At the DFT-r2SCAN level, HgZnSe2 [Cm] shows a r2SCAN gap without SOC of 0.40 eV. At the DFT-r2SCAN level, Sc3TiIn4 [P4/mmm] shows a scandium 3d occupation number per atom of 1.9, a scandium 3d band centre (filled states only, Fermi level at zero) of -1.42 eV, a titanium 3d occupation number per atom of 2.9, a titanium 3d band centre (filled states only, Fermi level at zero) of -1.60 eV, an indium 5s occupation number per atom of 1.1 and an indium 5s band centre (filled states only, Fermi level at zero) of -6.05 eV. At the DFT-r2SCAN level, rhombohedral B₂CaO₆Y [R-3] shows a d ln μ/d ln V of the magnetic moment μ of 0.11 and a K of 97.8 GPa. According to r2SCAN+rVV10, orthorhombic BeBrCl [Ima2] has a me* of 0.58 mₑ. At the DFT-r2SCAN level, monoclinic Cs₂F₁₀ORu₂ [P2/c] shows a volume per atom of 17.3 Å3/atom. According to DFT-r2SCAN, orthorhombic GaO₄Ta [Pna2₁] has a rate of change of the band gap with pressure of 13.3 meV/GPa, a calculated V(dE_g/dV) of -2.85 eV, a calculated hydrostatic deformation potential of the lowest direct gap (dE/d ln V) of -3.02 eV and a K of 214 GPa. According to r2SCAN+rVV10, monoclinic C₈H₁₉AlCl₂N₂ [P2₁] has an elastic tensor component C46 of 0.5 GPa. According to DFT-r2SCAN, NiPd6Ga2 [Fmmm] has an E_form of -0.42 eV atom⁻¹. According to DFT-r2SCAN, Mg6Rh5Zn [Immm] has an abs. cross section per particle volume (small sphere in water, 400–700 nm) of 23 μm²/μm³ and an abs. cross section per particle volume (small sphere in water, 700–1350 nm) of 4.9 μm²/μm³. At the r2SCAN+U level, orthorhombic CdCo₂F₈Zn [Cmmm] shows a max. atomic-sphere spin moment ms of 2.64 μ_B. According to DFT-r2SCAN, tetragonal AlRu₅Zr₄ [P4/mmm] has an average Zr Bader charge of 1.56 e, an average Ru Bader charge of -1.58 e and an average Al Bader charge of 1.63 e. At the DFT-r2SCAN level, orthorhombic GaMg₆Zn₂ [Immm] (remark: metallic, and in good metals electrons carry most of the heat) shows a Pugh ratio (K/G) of 2.44, a P-wave velocity VP of 4.83 km s⁻¹, a vt of 2.49 km s⁻¹, a mean acoustic wave velocity of 2.79 km s⁻¹, a characteristic Debye temperature Θ of 306 K and a minimum phonon thermal conductivity of 0.74 W/mK.